At the SevenNet-0+D3(BJ) (machine-learned potential) level, ordered MgCl0.5Br1.5 (P2/m) (remark: without LO-TO splitting) shows an ω_max(Γ) of 294 cm^-1.
According to LDA, a N atom occupying an O lattice site (NO) (site 2 of 4) in SnHf2Ba3O9 (P4/mmm) (dopant: N, 11.1%) has a net μ_spin per cell of 1 μ_B and a largest atomic spin magnetic moment of 0.537 μ_B.
At the PBE level, the (100) surface of PdNiGeSi (Pmn21) (3.4 Å film) shows a DOS near E_F (about ±0.2 eV) of 0.478 states/eV per atom.
At the TASK level, a neutral vacant Sn site (VSn) in Sn2GeSiO8 (Cmmm) (24-atom host supercell) (remark: doubtful) shows a theoretical maximum gap around the Fermi energy of 2.074 eV.
At the LDA level, PbHgLa2Si2(010) surface (Imm2) (9.1-Å-thick slab) shows a DOS near E_F (about ±0.2 eV) of 0.401 states/eV per atom.
According to PBE, ordered GaAs0.2Sb0.8(100) surface (I-4m2) (8.7-Å-thick slab) has an E_surf of 0.45 J m⁻².
At the LDA level, CuPt-ordered In0.5Ga0.5As(11-20) surface (R3m) (4.2-Å-thick slab) shows an ionisation energy of 5.24 eV.
At the PBE+D3(BJ) level, SbVSe4 (P2/m) shows a formation enthalpy of -0.40 eV/atom.
According to vdW-DF-cx, a two-dimensional (2D) nanosheet of ZrHf2S4Se2 (C2/m) (1 layer thick) has a directional harmonic mean hole mass ⟨1/m_h*⟩⁻¹ of 0.217 m_e.
According to PBE, a two-dimensional (2D) nanosheet of ordered GaTe0.5Se0.5 has a CBM depth below vacuum of 3.87 eV.
At the PBE level, Ga3PAsSb(11-20) surface (P3m1) (4.1-Å-thick slab) shows a theoretical minimum direct band gap of 1.680 eV.
According to PBEsol, Ni3Pd (Pmmm) (remark: without LO-TO splitting) has an ω_max(Γ) of 273 cm^-1.